DFT results

EAM (force field) run on tetragonal Pt₄Ni₅ (I4/mmm), (1 0 0) face, t_film = 15.6 Å finished: surface energy = 2.54 J/m²
r²SCAN run on Ni3Sn2Sb2 (Cm), (010) surface, 10.1 Å film finished: calculated electronic band gap = 0.00 eV
r²SCAN run on Ca2MgO3 (Immm), (001) surface, 4.9 Å film finished: surface energy = 1.73 J/m²
r²SCAN run on MnSi2 (I4/mmm) finished: magnetic moment = 0.32 μB per atom
DFT-LDA run on NbV₂Ga₂, (001)-oriented film, ~10 Å thick ({110} of the parent tetragonal lattice), outermost V replaced by W finished: vacuum work function = 4.59 eV
LAK run on tetragonal K₂HgSnSe₄ (I4̄2m) (remark: doubtful: it includes the strain energy of another functional's geometry) finished: ΔE_f = -0.80 eV per atom
GGA-PBEsol run on tetragonal FeCo₅Al₄ (P4/mmm) finished: length of lattice vector a = 2.823 angstrom, cell length c = 14.09 angstrom, crystallographic density D_x = 6.777 g/cm^3, mean distance to the closest neighbouring atom = 2.436 angstrom, shortest interatomic contact = 2.410 angstrom
r²SCAN run on L12 Ni3Ge (Pm-3m), (111) surface, 4.1 Å film finished: surface energy = 1.77 J/m²
r²SCAN run on hexagonal Zr₆CuTe₂ (P6̄2m), (101̄0) face, t_film = 19.7 Å finished: surface energy = 1.37 J/m²
PBEsol+DMFT run on T′-lanthanum cuprate, Pd substitutional on Cu (PdCu), site fraction 1/5 finished: largest paramagnetic-state d-shell local moment at long times = 0.728 Bohr magnetons, max. instantaneous d moment = 0.911 Bohr magnetons
GGA-PBEsol run on monoclinic Ba₃SrCu₂As₂O₂ (Pm) finished: V/N = 23.0 Å^3/atom
HSE06+D3 run on orthorhombic C₂N₂H₅Cl (Cmc2₁), two-dimensional (2D) nanosheet, 3L finished: calculated direct gap E_g,dir = 4.923 eV
HSE run on BaCuCoF6 (C2), (100) surface, 11.2 Å film finished: calculated electronic band gap = 2.09 eV
HSE run on RbAuCdS2 (Pcca), (001) surface, 10.4 Å film finished: E_vac − E_CBM = 2.60 eV
HSE run on chalcopyrite silver thiogallate finished: calculated largest energy gap near the Fermi level = 2.229 eV, calculated highest occupied to lowest unoccupied eigenvalue gap = 2.229 eV [measured: band gap = 2.7 eV (300 K, thermal gap)]
vdW-DF3-opt2 run on NiCu2Al2 (Cm), (010) surface, 7.1 Å film (remark: doubtful: it includes the strain energy of another functional's geometry) finished: surface energy = 1.93 J/m²